First-principles data

clean (0001) facet of Co, tetrakis(dimethylamido)hafnium adsorbed on a full inhibitor layer of aniline (bound by aniline → C6H6N* + ½ H2; 2.0 per nm²), 1.47 nm² cell
functional: rev-vdW-DF2//r2SCAN+rVV10
remark: not checked against measurements; the inhibitors move aside, over an unknown barrier
molecular adsorption energy (negative if bound): -0.97 eV

gaseous W(N(CH3)2)F5
functional: ωB97X-D3(BJ)
dipole moment: 5.59 D

dissociation of CHCl3 into CHCl2 and Cl in the gas phase
functional: CCSD(T)//ωB97X-D3(BJ)
remark: not checked against measurements
bond dissociation energy at 0 K: 3.13 eV

amorphous InGaZnO4 generated with a cooling rate of 270 K/ps, O atom (neighbours Ga at 1.89 Å (which has 4 O), Zn at 2.06 Å (4 O), In at 2.27 Å (4 O), In at 2.45 Å (5 O); 2.45 Å from the defect) at an O vacancy (charge +1; the missing O was bonded to 3 In and 1 Ga; nearest metals In at 1.5 Å, In at 2.1 Å, In at 2.4 Å, Ga at 2.8 Å and In at 3.6 Å)
functional: HSE06 on r2SCAN geometries
remark: a learned potential made the glass; this form is never the stable one in HSE06
net s spin on the atom (in its PAW sphere): 0.007 electrons
net p spin on the atom (in its PAW sphere): 0.031 electrons

zinc blende Al0.67Sc0.33N doped with Si on 6.25% of cation sites, charge-compensated by cation vacancies on 2.08% of cation sites, stress-free, one quasi-random Al28Sc16Si3N48 cell
functional: GGA-PBEsol
remark: not checked against measurements
lattice constant a: 4.525 Å

amorphous In-Ga-Zn oxide (In:Ga:Zn = 5:1:3), O atom (bonded to 3 In and 1 Zn; 2.88 Å from the defect) at an O vacancy (charge +2; the missing O was bonded to 3 In and 1 Zn; nearest metals Zn at 2.1 Å, In at 2.5 Å, In at 2.8 Å, In at 2.9 Å and Zn at 3.2 Å)
functional: r²SCAN
remark: such values missed their lab check; a learned potential made the glass; includes a lasting rearrangement of the glass
quadrupole coupling C_Q of ¹⁷O: -3.15 MHz
field-gradient asymmetry η: 0.84

SiF2I2 on Si-terminated RhSi(011) in the MnP structure, indexed with b < a < c
functional: RPBE//rev-vdW-DF2
remark: the same calculation in rev-vdW-DF2 missed its lab check
adsorption energy (negative if bound): 0.25 eV
formation energy (against HF(g), SiH4(g), HI(g) and H2(g)): -3.12 eV

gaseous AlClI⁺, singlet, cation of: chloroiodoaluminium
functional: ωB97X-D3(BJ)
Al-Cl distance: 2.001 Å
Al-I distance: 2.330 Å
Cl-Al-I angle: 180 degrees

clean (110) surface of InP following HBr adsorption to a coverage of 8.2 molecules/nm², 1.47 nm² cell
functional: r2SCAN+rVV10
remark: a rebuilt layer, which a real surface needn't reach
mean Bader charge before the modification (lifted surface P bonded to 3 H of the added atoms): -0.82 e
mean Bader charge after the modification (lifted surface P bonded to 3 H of the added atoms): 1.64 e

amorphous In-Ga-Zn oxide (In:Ga:Zn = 10:1:1), In atom (neighbours O at 2.06, 2.08, 2.11, 2.11 and 2.25 Å; nearest metal In at 3.20 Å; 5.09 Å from the defect) at an O vacancy (charge +1; the missing O was bonded to 3 In and 1 Ga; nearest metals Ga at 1.9 Å, In at 2.3 Å, In at 2.5 Å, In at 2.8 Å and In at 3.5 Å)
functional: LAK on r2SCAN geometries
remark: not checked against measurements; a learned potential made the glass; the isotropic part lacks core polarization; this form is never the stable one in HSE06
isotropic ¹¹⁵In hyperfine coupling: 110 MHz
principal ¹¹⁵In hyperfine value (smallest in size): 106 MHz
principal ¹¹⁵In hyperfine value (middle in size): 107 MHz
principal ¹¹⁵In hyperfine value (largest in size): 117 MHz

isolated Rh atom on defective free-standing ML 1H-MoTe2 (one V_Te, upper Te sublayer)
functional: RPBE on r2SCAN+rVV10 geometries
remark: not checked against measurements; from below, a trap on the path costs more to leave
barrier to pass through the sheet from where it lands (from above): 2.46 eV
barrier to pass through the sheet from where it lands (from below): 0.51 eV

an antiparallel bilayer of HfSe2 in AbC AcB stacking, at -2% biaxial strain, sites lettered from the bottom, anions in capitals
functional: HSE06 on r2SCAN+rVV10 geometries
remark: not checked against measurements
theoretical band gap: 0.91 eV